Within HSE, Ca2RuNbO7 (Ima2, orthorhombic) is found to have an average altermagnetic spin splitting (HSE06) of 0.041 eV.
V2SF4 (P4/nmm, tetragonal) was studied in HSE, where its average altermagnetic spin splitting (HSE06) equals 0.009 eV.
Within HSE, LaMoO3 (Pnma) is found to have an average altermagnetic spin splitting (HSE06) of 0.015 eV.
Cs2TlMnBr3Cl3 (I4/mmm, tetragonal) was studied in HSE, where its average altermagnetic spin splitting (HSE06) equals 0.173 eV.
Within a test of r2SCAN+U's magnetic order (no splitting calculated), TiWO4 (P2/m) (remark: not an altermagnet) is found to have an average altermagnetic spin splitting (HSE06) of 0.000 eV.
Within a test of r2SCAN+U's magnetic order (no splitting calculated), VO(OH) (Pc, monoclinic) (remark: not an altermagnet) is found to have an average altermagnetic spin splitting (HSE06) of 0.000 eV.
Mn(BF4)2 (Pnma) was studied in a test of r2SCAN+U's magnetic order (no splitting calculated), where its average altermagnetic spin splitting (HSE06) equals 0.000 eV.
Within a study of an altermagnet's splitting in HSE06 (with r2SCAN's k-mesh correction), CuHgO2 (I41/a, tetragonal) (remark: from a coarse k-mesh) is found to have an average altermagnetic spin splitting (HSE06) of 0.084 eV.